Task: estimate the r2SCAN result for the (1 0 1) facet of tetragonal scheelite BiVO4 (film thickness 4.7 Å).
Answer: ionisation energy 6.90 eV